Simulation summary

Formula; Case; Method; Remark; Result
the gas-phase reaction Ru(C2H5)Cp(CO)2 → Ru(C2H5)Cp(CO) + CO; -; r²SCAN-D4//PBE0-D3(BJ); the same calculation in ωB97M-V missed its lab check; heat of reaction, ΔH, at 298 K 174.1 kJ mol⁻¹
gas-phase reaction RhCp(CO)2 + H2 → RhH(CO)2 + CpH; -; PBE0-D3(BJ); not checked against measurements; "ΔrH(298 K) 173.0 kJ mol⁻¹; molar reaction entropy Δ_rS_m at 298 K and 1 bar 67 J/(mol K)"
gas-phase oxidative addition Rh(C2H4)Cp + HI → RhH(C2H4)CpI; -; PBE0-D3(BJ)//ωB97X-D3(BJ); the same calculation in ωB97M-V missed its lab check on transition metals' reaction enthalpies; reaction enthalpy ΔH_r (298 K) -180.7 kJ mol⁻¹
gas-phase reaction Al(Me-amd)Cl2 → Al(CH3)Cl2 + CH3NCNCH3; Me-amd: N,N'-dimethylacetamidinate; PBE0-D3(BJ); not checked against measurements; "heat of reaction, ΔH, at 298 K 285.8 kJ mol⁻¹; ΔrS at 298 K, 1 bar 194 J/(mol K)"
metathesis reaction TaCl₅ + AlI₃ → TaCl₄I + AlClI₂ in the gas phase; -; PBE0-D3(BJ)//ωB97X-D3(BJ); not checked against measurements; reaction enthalpy ΔH_r (298 K) 4.7 kJ mol⁻¹
gas-phase oxidative addition RhCp + CH3OH → RhH(CH3O)Cp; -; PW6B95-D3(BJ)//ωB97X-D3(BJ); the same calculation in ωB97M-V missed its lab check on transition metals' reaction enthalpies; reaction enthalpy ΔH_r (298 K) -99.6 kJ mol⁻¹
the gas-phase reaction HBr → Br + H; -; CCSD(T)//PBE0-D3(BJ); not checked against measurements; heat of reaction, ΔH, at 298 K 361.8 kJ mol⁻¹
gas-phase reaction Al(acac)(CH3)2 → Al(CH3C(O)CHC(CH2)O)(CH3) + CH4; acac: acetylacetonate; ωB97M-V//PBE0-D3(BJ); this method missed its lab check; heat of reaction, ΔH, at 298 K 97.6 kJ mol⁻¹
gas-phase reaction PCl3 + H2O → PCl2(OH) + HCl; -; PBE0-D3(BJ); not checked against measurements; "ΔrH(298 K) -18.5 kJ mol⁻¹; molar reaction entropy Δ_rS_m at 298 K and 1 bar 1 J/(mol K)"
metathesis reaction Co(CH₂CHCH₂)(CO)₃ + SiH₂Cl₂ → CoH(CO)₃ + SiHCl₂CH₂CHCH₂ in the gas phase; -; r²SCAN-D4//ωB97X-D3(BJ); not checked against measurements; reaction enthalpy ΔH_r (298 K) 79.6 kJ mol⁻¹
the gas-phase reaction Mg(NEtMe)2 → Mg(NHMe)(NEtMe) + C2H4; -; ωB97M-V//PBE0-D3(BJ); not checked against measurements; "ΔrH(298 K) 85.2 kJ mol⁻¹; ΔG_r at 298 K and 1 bar 31 kJ mol⁻¹; ΔG_r at 500 K and 1 bar -6 kJ mol⁻¹; ΔG_r at 700 K and 1 bar -43 kJ mol⁻¹"
gas-phase reaction Al(CH3CH(CH3)O)(CH3)2 + cyclo[OSiH2OSiH2OSiH2OSiH2] → Al(OSiH2OSiH2OSiH2OSiH2OCH(CH3)2)(CH3)2; "second reactant: a molecular model of a siloxane ring of four Si; surface modeled: silica"; PW6B95-D3(BJ)//ωB97X-D3(BJ); "not checked against measurements; the new group bends back onto the metal, which a surface may not allow; the bond is only partly broken in the product"; reaction enthalpy ΔH_r (298 K) -113.0 kJ mol⁻¹
gas-phase reaction CF3CHCHC(CF3)O → CF2CCHC(CF3)O + HF; -; RPBE//PBE0-D3(BJ); not checked against measurements; heat of reaction, ΔH, at 298 K 146.6 kJ mol⁻¹
gas-phase reaction MoOCl3 → MoOCl2 + Cl; -; CCSD(T)//PBE0-D3(BJ); -; heat of reaction, ΔH, at 298 K 312.8 kJ mol⁻¹
gas-phase reaction MoOCl4 + Si(OCH3)(OSiH3)3 → MoO(CH3O)Cl3 + SiCl(OSiH3)3; "second reactant: a molecular model of a methoxy group; surface modeled: silica"; PW6B95-D3(BJ)//ωB97X-D3(BJ); not checked against measurements; reaction enthalpy ΔH_r (298 K) -16.7 kJ mol⁻¹
gas-phase reaction Sc(vinyl)3 → ScH(vinyl)2 + C2H2; -; r²SCAN-D4//PBE0-D3(BJ); not checked against measurements; ΔrH(298 K) 210.5 kJ mol⁻¹
metathesis reaction TiCl₄ + BH₃ → TiHCl₃ + BH₂Cl in the gas phase; -; CCSD(T)//ωB97X-D3(BJ); not checked against measurements; reaction enthalpy ΔH_r (298 K) 75.3 kJ mol⁻¹
the gas-phase oxidative addition Ir(C2H4)Cp + SiH2Cl2 → Ir(SiH2Cl)(C2H4)CpCl; -; r²SCAN-D4//ωB97X-D3(BJ); the same calculation in ωB97M-V missed its lab check on transition metals' reaction enthalpies; reaction enthalpy ΔH_r (298 K) -176.1 kJ mol⁻¹
gas-phase reaction Sc(Me-amd)3 → Sc(Me-amd)2(CH3) + CH3NCNCH3; Me-amd: N,N'-dimethylacetamidinate; RPBE//PBE0-D3(BJ); not checked against measurements; heat of reaction, ΔH, at 298 K 187.9 kJ mol⁻¹
insertion NbCl₅(g) + SiCl₂(g) → Nb(SiCl₃)Cl₄(g); -; r²SCAN-D4//ωB97X-D3(BJ); the same calculation in ωB97M-V missed its lab check on transition metals' reaction enthalpies; reaction enthalpy ΔH_r (298 K) -138.4 kJ mol⁻¹
the gas-phase oxidative addition W(CO)5 + N2H4 → W(NH2)2(CO)5; -; ωB97M-V//ωB97X-D3(BJ); "this method missed its lab check on transition metals' reaction enthalpies; a species has a lower, rearranged form"; "reaction enthalpy ΔH_r (298 K) -122.9 kJ mol⁻¹; Δ_rG(100 °C, 1 bar) -63.8 kJ mol⁻¹; Δ_rG(200 °C, 1 bar) -48.4 kJ mol⁻¹; Δ_rG(300 °C, 1 bar) -33.5 kJ mol⁻¹; Δ_rG(400 °C, 1 bar) -19.0 kJ mol⁻¹"
gas-phase reaction Zn(OtBu)2 + H2O → Zn(OH)(OtBu) + tBuOH; -; ωB97M(2)//PBE0-D3(BJ); not checked against measurements; ΔrH(298 K) 3.3 kJ mol⁻¹
metathesis reaction GaF₃ + AlCl₃ → GaClF₂ + AlCl₂F in the gas phase; -; PBE0-D3(BJ)//ωB97X-D3(BJ); not checked against measurements; reaction enthalpy ΔH_r (298 K) -56.6 kJ mol⁻¹
gas-phase reaction YH3 + H2O → YH2(OH) + H2; -; r²SCAN-D4//PBE0-D3(BJ); not checked against measurements; ΔrH(298 K) -194.0 kJ mol⁻¹
the gas-phase reaction MoO2Br2 + SiF(OSiH3)3 → MoO2BrF + SiBr(OSiH3)3; "second reactant: a molecular model of a fluoride; surface modeled: silica"; PW6B95-D3(BJ)//ωB97X-D3(BJ); not checked against measurements; reaction enthalpy ΔH_r (298 K) 69.5 kJ mol⁻¹
gas-phase reaction Ir(acac)(cod) + H2 → IrH(cod) + Hacac; acac: acetylacetonato, cod: 1,5-cyclooctadiene; ωB97M-V//PBE0-D3(BJ); not checked against measurements; "ΔrH(298 K) 192.4 kJ mol⁻¹; ΔG_r at 298 K and 1 bar 164 kJ mol⁻¹; ΔG_r at 500 K and 1 bar 144 kJ mol⁻¹; ΔG_r at 700 K and 1 bar 126 kJ mol⁻¹"
gas-phase reaction WBr5 → WBr4 + Br; -; ωB97M(2)//PBE0-D3(BJ); "not checked against measurements; spin-orbit coupling is treated only roughly"; heat of reaction, ΔH, at 298 K 203.4 kJ mol⁻¹
metathesis reaction SiCl₄ + BH₃ → SiHCl₃ + BH₂Cl in the gas phase; -; PW6B95-D3(BJ)//ωB97X-D3(BJ); not checked against measurements; reaction enthalpy ΔH_r (298 K) -15.3 kJ mol⁻¹
gas-phase reaction SiMe2(OMe)2 + H2O → SiMe(OH)(OMe)2 + CH4; -; ωB97M(2)//PBE0-D3(BJ); -; ΔrH(298 K) -112.5 kJ mol⁻¹
gas-phase reaction AlEt2Cl + HF → AlEt2F + HCl; -; PBE0-D3(BJ); -; "ΔrH(298 K) -13.8 kJ mol⁻¹; molar reaction entropy Δ_rS_m at 298 K and 1 bar 8 J/(mol K)"
metathesis reaction NbI₅ + SiH₂Cl₂ → NbClI₄ + SiH₂ClI in the gas phase; -; PW6B95-D3(BJ)//ωB97X-D3(BJ); not checked against measurements; reaction enthalpy ΔH_r (298 K) 12.5 kJ mol⁻¹
gas-phase reaction Al(CH3CH(CH3)O)(C2H5)2 → Al(CH3CH(CH3)O)(C2H5) + C2H5; -; ωB97M(2)//PBE0-D3(BJ); not checked against measurements; heat of reaction, ΔH, at 298 K 324.1 kJ mol⁻¹